Computed values

interstitial H near the orthorhombic HfO2(100)/amorphous Al2O3 interface, 0.7 Å from interface 1 on the orthorhombic HfO2 side, q = +1: bonded to 1 O, q = -1: bonded to 2 Hf by DFT (r2SCAN) (remark: one site in one model; shallow levels aren't counted; its depth differs with its charge) -> stable charge with the Fermi level at the VBM of orthorhombic HfO2 1 e, stable charge with the Fermi level at the CBM of orthorhombic HfO2 -1 e
interstitial H near the orthorhombic HfO2(100)/amorphous SiO2 interface, 0.9 Å from interface 1 in a-SiO2, bonded to 1 O for q = +1 and to 1 Si for q = -1 by HISS (remark: one site in one model; shallow levels aren't counted) -> stable charge with the Fermi level at the VBM of orthorhombic HfO2 1 e, stable charge with the Fermi level at the CBM of orthorhombic HfO2 -1 e